DFT results

1. perovskite CsCdF3: r²SCAN phonon frequency with the largest IR intensity 149 cm⁻¹, integrated molar absorption coefficient of the strongest IR line 510 km/mol per formula unit, summed intensity of all IR-active modes per unit volume 10.86 km/mol per Å³, strength of the most intense infrared absorption line normalised to the summed strength of all lines 52 %, maximum phonon frequency ω_max at the Gamma point (no NAC) 374 cm⁻¹
2. O6 Rb2 Sr1 Te2 (R-3, rhombohedral): PBEsol phonon frequency with the largest IR intensity 672 cm⁻¹, integrated molar absorption coefficient of the strongest IR line 2619 km/mol per formula unit, summed intensity of all IR-active modes per unit volume 19.29 km/mol per Å³, strength of the most intense infrared absorption line normalised to the summed strength of all lines 61 %, maximum phonon frequency ω_max at the Gamma point (no NAC) 727 cm⁻¹